Computed values

## monoclinic Sn2BaO3 (111) (space group #15), outermost layer Sn, subsurface Ba
r²SCAN results
theoretical Eg,surf: 1.38 eV

## 4H-SiC (space group P63mc), Al on Si's site next to Si on C's site
HSE results
remark: shallow levels aren't counted
minimum stable defect charge q: -1 e

## cubic ordered Cd0.25Zn0.75S (space group #215), S(Zn), in the growth that favours it most
r²SCAN with HSE06 band edges results
E_form at the VBM (q = +3): 1.65 eV
E_form at the VBM (q = +2): 1.25 eV
E_form at the VBM (q = +1): 1.30 eV
E_form at the VBM (q = 0): 2.02 eV
E_form at the VBM (q = -1): 4.09 eV
E_form at the VBM (q = -2): 6.33 eV

## orthorhombic Ta2P (010) (space group #58), outermost layer Ta, subsurface TaP
r²SCAN results
tensile surface stress τ averaged over in-plane directions: 2.1 N/m

## orthorhombic MgSiP2 (space group #33), v(P), site 4a at 0.1 0.15 0.4
r²SCAN with HSE06 band edges results
remark: further charges may be stable
PL band width W(300 K) for electron capture by the +1 state: 0.30 eV

## CsNi2F6 (space group Fd-3m)
r²SCAN results
magnetic polarization J: 0.27 T
spin polarization of the density of states at the Fermi level: 100 %

## TeSeO4 (space group Cc), O vacancy, site 4a at 0.5 0.25 0.82
DD-RSH-CAM results
(1+/2+) level relative to the valence band maximum: 2.31 eV
(1+/2+) level's depth below the conduction band minimum: 2.94 eV
(0/1+) level relative to the valence band maximum: 2.47 eV
(0/1+) level's depth below the conduction band minimum: 2.77 eV
(1−/0) level relative to the valence band maximum: 3.75 eV
(1−/0) level's depth below the conduction band minimum: 1.50 eV

## baddeleyite (ZrO2), N(O)–Ta(Zr) pair
r²SCAN results
remark: N_O–Ta_Zr(+6) may not be converged
metastable (6+/7+) level relative to the valence band maximum: -0.87 eV

## rhombohedral InBiSe3 (space group #160), H(i)
HSE results
(0/1+) level relative to the valence band maximum: 1.22 eV
(0/1+) level's depth below the conduction band minimum: 0.00 eV

## KNbOBr2Cl2 (space group C2)
r²SCAN+rVV10 results
area-normalized exfoliation energy: 12.2 meV/Å²
E_exfoliation: 51 meV atom⁻¹
exfoliation energy relative to a lower-energy bulk stacking: 12.8 meV/Å²
ionisation energy of the monolayer: 7.66 eV
monolayer EA: 5.36 eV

## β-Ga2O3, Pd(i)
r²SCAN with HSE06 band edges results
remark: further charges may be stable
zero-phonon line for electron capture in charge state +2: 2.10 eV
relaxation energy for electron capture in charge state +2: 1.68 eV
average phonon energy for electron capture in charge state +2: 39 meV
S (Huang–Rhys, lower bound) for e⁻ capture at q = +2: 43.3
classical barrier height Eb for radiationless electron capture at defect charge +2: 0.03 eV

## wurtzite BeO (space group P63mc), Be vacancy, in the growth that favours it most
r²SCAN with HSE06 band edges results
remark: further charges may be stable
energy of defect formation with the Fermi level at the gap centre: -0.23 eV